DFT results

bare W(110), MoF6 adsorbed on a full inhibitor layer of butanethiol (bound by BuSH → C4H9* + S* + ½ H2; 2.7 per nm²), less one molecule per cell,, 1.48 nm² cell, gas at 10 Pa
functional: transition-state theory on r2SCAN+rVV10
remark: not checked against measurements; with estimated vibrations
log10 of the fractional coverage of physisorbed or chemisorbed intact molecules in equilibrium with the gas at 400 °C, not counting reactions: 0.0

bare Ru(0001), bis(diethylamino)silane adsorbed on a full inhibitor layer of (dimethylamino)trimethylsilane (bound by SiMe3(NMe2) → SiC5H14N* + ½ H2; 1.9 per nm²), 1.57 nm² cell, gas at 10 Pa
functional: transition-state theory on rev-vdW-DF2//r2SCAN+rVV10
remark: not checked against measurements; it binds more strongly between the inhibitors; with estimated vibrations
log10 of the fractional coverage of physisorbed or chemisorbed intact molecules in equilibrium with the gas at 250 °C, not counting reactions: -11.2

non-crystalline InGaZnO4 with 6.9 surface OH groups per square nanometer, tetrakis(dimethylamido)hafnium adsorbed on a full inhibitor layer of butanethiol (bound by BuSH + OH* → C4H9S* + H2O; 5.2 per nm²), less one molecule per cell,, A = 1.16 nm², P = 10 Pa
functional: transition-state theory on optB88-vdW//r2SCAN+rVV10
remark: not checked against measurements; one patch of a glass that a learned potential made; the slab has a lower form; with estimated vibrations
log10 of the fractional coverage of physisorbed or chemisorbed intact molecules in equilibrium with the gas at 250 °C, not counting reactions: -7.4

bare TiN(100), tricarbonyl(2,3-dimethylbutadiene)ruthenium adsorbed on a full inhibitor layer of aniline (bound by aniline → C6H6N* + ½ H2; 4.5 per nm²), less one molecule per cell,, 1.78 nm² cell, gas at 10 Pa
functional: transition-state theory on rev-vdW-DF2//r2SCAN+rVV10
remark: not checked against measurements; with estimated vibrations
log10 of the fractional coverage of physisorbed or chemisorbed intact molecules in equilibrium with the gas at 250 °C, not counting reactions: -13.0